Calculated properties

reaction CHFClI(g) + e⁻ → CHClI⁺(g) + F⁻(g) + e⁻ by CCSD(T)//ωB97X-D3(BJ) (remark: not checked against measurements) => thermodynamic threshold (T = 0 K) 9.14 eV
capture of a free electron by vapor-phase GeH3(OH) with dissociation to GeH3⁻ + OH by ωB97M-V//ωB97X-D3(BJ) (remark: not checked against measurements) => thermodynamic threshold (T = 0 K) 2.56 eV
dissociative attachment of a free electron to AlOF2 (gas phase, products AlF2⁻ and O) by B2GP-PLYP-D3(BJ)//ωB97X-D3(BJ) (remark: not checked against measurements) => thermodynamic threshold (T = 0 K) 2.61 eV
dissociative attachment of a free electron to an isolated NbI molecule to form Nb⁻ and I by ωB97M-V//ωB97X-D3(BJ) (remark: not checked against measurements; includes a large, rough spin-orbit shift; an atom's spin-orbit lowering may be too small) => thermodynamic threshold (T = 0 K) 2.40 eV
gas-phase ion-pair formation e⁻ + SeH(NHMe) → Se(NHMe)⁺ + H⁻ + e⁻ by CCSD(T)//ωB97X-D3(BJ) (remark: not checked against measurements) => thermodynamic threshold (T = 0 K) 10.03 eV
gas-phase electron-impact dissociative ionization InCl2(NiPr2) + e⁻ → Cl⁺ + InCl(NiPr2) + 2e⁻ by PBE0-D3(BJ)//ωB97X-D3(BJ) (remark: not checked against measurements) => thermodynamic threshold (T = 0 K) 16.67 eV
reaction WSF(g) + e⁻ → WF⁺(g) + S⁻(g) + e⁻ by CCSD(T)//ωB97X-D3(BJ) (remark: not checked against measurements) => thermodynamic threshold (T = 0 K) 11.67 eV
gas-phase dissociative ionization e⁻ + SiH3(NHMe) → SiH3⁺ + NHMe + 2 e⁻ by PBE0-D3(BJ)//ωB97X-D3(BJ) (remark: not checked against measurements) => thermodynamic threshold (T = 0 K) 12.09 eV